Simulation summary

[r2SCAN meta-GGA] AlInGa₄P₂Sb₄ [Cm]: formation energy per atom = -0.23 eV per atom
[r2SCAN meta-GGA] Ca₄AsSbO [I4mm]: formation energy per atom = -1.91 eV per atom
[HSE06 hybrid DFT] ScRuPtSn [I-4m2]: formation energy per atom = -0.90 eV per atom
[r2SCAN meta-GGA] HfVS₂Se₂ [C2/m] (remark: doubtful: it includes the strain energy of another functional's geometry): formation energy per atom = -1.27 eV per atom
[DFT (PBEsol)] NaAgCdSnS₄ [I-4]: formation energy per atom = -0.56 eV per atom
[HSE06 hybrid DFT] NbIr₃ [P6₃/mmc] (remark: doubtful: it includes the strain energy of another functional's geometry): formation energy per atom = -0.78 eV per atom
[MACE-MPA-0 (machine-learned potential)] Rb₂SCl₄IBr [I4mm]: formation energy per atom = -1.01 eV per atom
[rVV10] HfZrSnSe₆ [R3]: formation energy per atom = -0.91 eV per atom
[r2SCAN meta-GGA] ZrPtS3Se [Cm] (remark: doubtful: it includes the strain energy of another functional's geometry): formation energy per atom = -1.01 eV per atom
[SOGGA] Ta2CuAl [I4/mmm]: formation energy per atom = -0.08 eV per atom
[DFT (PBEsol)] CsAcTeSe [R3m]: formation energy per atom = -1.61 eV per atom
[PET-OMAD-S (machine-learned potential)] CaSnPbTe₃ [Imm2]: formation energy per atom = -0.75 eV per atom
[r2SCAN meta-GGA] Ti2Pt2NiCuZn2 [P-4m2]: formation energy per atom = -0.59 eV per atom
[r2SCAN+D3(BJ)-ATM] ordered CdSe₀.₂Te₀.₈ [R3m]: formation energy per atom = -0.57 eV per atom
[HSE06 hybrid DFT] Ag2Cu3Ge [R-3m] (remark: doubtful: it includes the strain energy of another functional's geometry): formation energy per atom = -0.01 eV per atom
[PET-MAD-S 1.6 (machine-learned potential)] NaClF₂ [P6₃/mmc]: formation energy per atom = -1.73 eV per atom